Computed values

A surface Zn atom (bonded to 3 O, and to N of the adsorbate; 1.1 Å below the adsorbate-free surface's top heavy atom) beside the adsorbed product of the step O-Sn(iPr)(NMe2)2* + H2O → O-Sn(iPr)(NMe2)(OH)* + HNMe2 (earlier: Sn(iPr)(NMe2)3 binds at O-H and loses NMe2 as HNMe2) on hydroxylated wurtzite ZnO(0001), with 5.6 bridging OH per nm² (coverage 0.92 per nm²) was studied in r2SCAN ΔSCF on r2SCAN+rVV10 geometries (remark: its lab check passed, but had no case like this; the slab has an unscreened polarization field; the slab's own field lowers the top's lines by roughly 0.2 eV against the substrate's; its calibration, in a metal, may not carry over; the product may have lower forms), where its Zn 2p3/2 core-level binding energy (CLBE, from the surface's pre-adsorption vacuum level, aligned to one measured peak) equals 1024.33 eV.